DFT results

amorphous Ga2O3, O atom (bonded to 3 Ga at 1.86 to 1.99 Å), defect-free, quenched sample 4 by r2SCAN with semicore states (remark: such values missed their lab check; a learned potential made the glass) -> ¹⁷O QCC (C_Q) 5.46 MHz
clean W(110), reaction HfCpCl3 → C5H4Cl3Hf* + H* (by C-H scission; HfCpCl3 = trichloro(cyclopentadienyl)hafnium) at a full inhibitor layer of acetic acid (bound by AcOH → C2H3O2* + ½ H2; 7.4 per nm²), in-plane cell area 1.48 nm² by rev-vdW-DF2//r2SCAN+rVV10 (remark: not checked against measurements; from a constrained structure, not a true saddle; the inhibitors move aside, over an unknown barrier) -> apparent activation energy relative to the separated reactants 5.02 eV, activation energy from the adsorbed state 5.53 eV, TS energy on the inhibited surface relative to that on the uninhibited surface, each at its best site 7.47 eV
aqueous cleavage of the Si-Si bond of Si(BH3⁻)(SiH3)(OH)-SiH3 (a cluster model of silicon with boron) by water, direct pathway with no adduct intermediate, in pure water, 3 extra water molecules treated explicitly by ωB97M-V/C-PCM//B3LYP-D4 (remark: this method missed its lab check; the change with temperature is unreliable) -> log10(k_Eyring/s⁻¹) per bond at 80 °C in pure water -5.0, log10(k_Eyring/s⁻¹) per bond at 160 °C in pure water -3.2
gas-phase reaction Hf(CH3O)3Cp + C6H5OH → Hf(OC6H5)(CH3O)3 + CpH, second reactant: a molecular model of a phenolic hydroxyl; surface modeled: an oxidised carbon mask, or a resist by ωB97X-D3(BJ) -> ΔS‡ (298 K, 1 bar, singlet path, vs. separated reactants) -194.0 J/(mol K), zero-point energy correction to the activation enthalpy from separated reactants (singlet pathway) -11.6 kJ/mol
free pair of neutral cadmium and iridium atoms, lowest-lying state found, unrestricted orbitals by scalar-relativistic r2SCAN -> N↑ − N↓ at 1 Å separation 1, N↑ − N↓ at 1.3 Å separation 1, N↑ − N↓ at 1.4 Å separation 1, N↑ − N↓ at 1.5 Å separation 1, N↑ − N↓ at 1.6 Å separation 1, N↑ − N↓ at 1.8 Å separation 1
clean Pt(111), one impact of a neutral 6.8 eV Xe atom, impact at 45° to the surface normal on a slab at 0 K, incoming line at perpendicular distances of 0.94 and 1.90 Å from two uppermost Pt atoms, depth positive below the highest host atom and negative above by r2SCAN molecular dynamics (remark: one trajectory, not a mean) -> kinetic energy of the substrate at t = 108.8 fs 0.38 eV, kinetic energy of the substrate at t = 134.4 fs 0.91 eV, kinetic energy of the substrate at t = 189 fs 0.98 eV, kinetic energy of the substrate at t = 241.5 fs 0.84 eV, kinetic energy of the substrate at t = 293.5 fs 0.90 eV, kinetic energy of the substrate at t = 345.8 fs 1.36 eV
CTi [No. 225], Cl randomly substituted for C, concentration 24% on the carbon sublattice, 12.0 per 100 sites overall by GGA-PBEsol -> shortest Cl–Cl distance 2.79 Å, closest Cl···C contact 2.97 Å, closest Cl···Ti contact 2.25 Å, shortest C–C distance 3.00 Å, closest C···Ti contact 1.95 Å, shortest Ti–Ti distance 2.60 Å
gas-phase dissociative ionization e⁻ + WO2H(OiPr) → WO2(OiPr)⁺ + H + 2 e⁻ by ωB97M-V//ωB97X-D3(BJ) (remark: not checked against measurements) -> thermochemical threshold at 0 K 12.09 eV
cyclo[C(O)CH₂CHCHCHCH₂CH₂CH]_ads → cyclo[C(O)CH₂CHCHCHCHCH₂CH]_ads + H_ads at the copper (111) surface by r2SCAN+rVV10//rev-vdW-DF2 (remark: not checked against measurements) -> reaction energy at infinite separation of the adsorbed species 0.14 eV
GaN [No. 186], Cr substituting for Ga at a mixed (a+c) threading dislocation, b = (1/3)⟨11-23⟩, u = [0001], gliding on (11̄00), lowest-energy core of those found, linear defect density 1/(10.4 Å) by HSE06 on r2SCAN geometries (remark: the same calculation in r2SCAN missed its lab check in Si; may not be converged with the cell's size; the clean core glided as it trapped holes) -> dislocation binding energy for a Fermi level 1 eV above the valence band maximum, positive if attractive 1.57 eV, dislocation binding energy for a Fermi level 2.79 eV above the valence band maximum, positive if attractive 1.61 eV
the reaction HfNCl3* → HfNCl2* + Cl* on Hf/N-terminated HfN(100) by harmonic transition-state theory on optB88-vdW//rev-vdW-DF2 (remark: the same calculation in rev-vdW-DF2 missed its lab check on barriers; the program warned about an electronic state) -> lg(k_fwd/s⁻¹) at 200 °C 6.3, lg(k_fwd/s⁻¹) at 300 °C 7.4, lg(k_fwd/s⁻¹) at 400 °C 8.2, lg(k_rev/s⁻¹) at 300 °C, site-normalised, unit coverages 10.0
Fe(CO)₅ adsorbed on α-cristobalite SiO₂(101) with 4.9 × 10¹⁴ single silanols per cm², coverage 0.61 × 10¹⁴ cm⁻², molecular state by rev-vdW-DF2//r2SCAN+rVV10 (remark: the same calculation in r2SCAN+rVV10 missed its lab check) -> E_ads (negative for stable adsorption) -0.42 eV